{"formula": "Sr2InF7", "sg": "P21/c, monoclinic", "xc": "DFT (r2SCAN)", "constant-volume specific heat capacity at 298 K [J g⁻¹ K⁻¹]": 0.519}
{"formula": "K5Hf2F13", "sg": "C2/m, monoclinic", "xc": "DFT (r2SCAN)", "constant-volume specific heat capacity at 298 K [J g⁻¹ K⁻¹]": 0.547}
{"formula": "CsC2N5", "sg": "C2/c, monoclinic", "xc": "DFT (r2SCAN)", "constant-volume specific heat capacity at 298 K [J g⁻¹ K⁻¹]": 0.510}
{"formula": "LiYSiO4", "sg": "P21/c, monoclinic", "xc": "DFT (r2SCAN)", "constant-volume specific heat capacity at 298 K [J g⁻¹ K⁻¹]": 0.640}